DFT results

Formula; Space group; Theory; CIE L*; a* value; b* coordinate in CIELAB colour space; Metric chroma C*_ab
Pd₂MgTb₂; P4/mbm, tetragonal; r²SCAN; 78; 0.00; 6; 6